Simulation summary

rock-salt SrO with 1 Mg for Sr in 16 formula units, stress-free, space group R3m by r²SCAN+rVV10 (remark: not checked against measurements) => mean bond length of Sr 2.557 Å, shortest bond of Sr 2.500 Å, effective coordination number of Sr 5.9, largest displacement of Sr from its ideal site 0.10 Å, mean bond length of Mg 2.082 Å, shortest bond of Mg 2.080 Å
perovskite SrTiO3 with 2 Er for Ti and 1 O vacancy in 8 formula units, lowest arrangement found, stress-free, space group P1 by r²SCAN+rVV10 (remark: not checked against measurements) => mean bond length of Sr 2.698 Å, shortest bond of Sr 2.480 Å, effective coordination number of Sr 8.9, largest displacement of Sr from its ideal site 0.24 Å, mean bond length of Ti 1.912 Å, shortest bond of Ti 1.833 Å